Computed values

DFT (r2SCAN) gives Y8SiSe3S4 (R-3m) a mean Bader basin volume (Y) of 15.7 Å³, a mean Bader basin volume (Si) of 32.5 Å³, a mean Bader basin volume (Se) of 31.2 Å³ and a mean Bader basin volume (S) of 27.9 Å³.
DFT (r2SCAN) predicts that TiPd4Pt (Cmmm) has a mean Bader basin volume (Ti) of 9.2 Å³, a mean Bader basin volume (Pd) of 15.6 Å³ and a mean Bader basin volume (Pt) of 17.9 Å³.